We ran HSE06 on Cu4ZnSn (F-43m) and found that its density of states within about 0.2 eV of the Fermi level is 0.151 states/eV per atom.